Calculated properties

Formula & Symmetry & Method & Result \\
\hline
Y-Rh-Zn compound YRhZn & Cmcm, #63 & r²SCAN & EPC constant λ 0.363; electron mean free path (EMFP) at room temperature 6.760 nm \\
V3ZnC2 (vanadium zinc carbide) & P63/mmc, #194 & r2SCAN+rVV10 & mean density of states in a window of roughly ±0.4 eV centred on EF 0.532 states/eV per atom \\